First-principles data

TiK2RbCl6 (space group R-3, rhombohedral) was studied in HSE, where its ΔH_f equals -2.03 eV/atom.
Within optB88-vdW, Ti2NbC2N (space group I4mm) (remark: doubtful: it includes the strain energy of another functional's geometry) is found to have a ΔH_f of -1.23 eV/atom.
Al7Cu4Co3 (space group P4/mmm, tetragonal) was studied in MACE-MPA-0 (machine-learned potential), where its ΔH_f equals -0.38 eV/atom.
Within r²SCAN, LaTaO4 (space group C2/c) is found to have a ΔH_f of -3.56 eV/atom.
Within HSE, CaLa2ZrO6 (space group P21/c) is found to have a ΔH_f of -3.49 eV/atom.
CoFeSrSi2 (space group I-4m2, tetragonal) was studied in PET-OMat-S (machine-learned potential), where its ΔH_f equals -0.46 eV/atom.
Within r²SCAN, La8Sb4AsS3 (space group C2/m, monoclinic) is found to have a ΔH_f of -1.88 eV/atom.
Within HSE, Y3CuAl3Si2 (space group P-62m) (remark: doubtful: it includes the strain energy of another functional's geometry) is found to have a ΔH_f of -0.71 eV/atom.
Within MACE-MPA-0 (machine-learned potential), InAsP2Se6 (space group P21) (remark: doubtful: it relaxed to a cell whose proportions differ from the given one's by over 8%) is found to have a ΔH_f of -0.16 eV/atom.
Within rVV10, NiCo2Te6 (space group P-31m, trigonal) is found to have a ΔH_f of -0.16 eV/atom.
Within DFT-LDA, IrLaGe (space group P2_13, cubic) (remark: doubtful: it includes the strain energy of another functional's geometry) is found to have a ΔH_f of -0.80 eV/atom.
NiPt2Ta (space group Pmmn, orthorhombic) was studied in PET-OMat-S (machine-learned potential), where its ΔH_f equals -0.68 eV/atom.
BiBa3AsS8 (space group P3m1, trigonal) was studied in r²SCAN, where its ΔH_f equals -1.18 eV/atom.
Within r²SCAN, ordered Ta0.25Nb0.75Ru3 (space group Im-3m, cubic) is found to have a ΔH_f of -0.17 eV/atom.
Within DFT-LDA, MoSnPtS6 (space group P312, trigonal) (remark: doubtful: it includes the strain energy of another functional's geometry) is found to have a ΔH_f of -0.51 eV/atom.
Within r2SCAN+rVV10, GeBi2Se4 (space group R3m, rhombohedral) is found to have a ΔH_f of -0.33 eV/atom.